formula	case	theory	remark	reaction energy of the ligand's uptake [eV]
fluorinated (-111) facet of m-HfO2 carrying 18.3 F per square nanometre	reaction HfH3* + F* + SiH4(g) → HfH4* + SiH3F(g) at a top Hf atom (originally bonded to 6 F; already out on the surface, 6.3 Å from its lattice site), rebuilt surface geometry, in-plane cell area 1.31 nm²	RPBE//r2SCAN+rVV10	not checked against measurements; includes a rearrangement of the surface; the last uptake includes an O atom's return to its site; the surface has many rebuilt forms, and lower ones may exist; the surface is metastable, as it has a lower form	0.25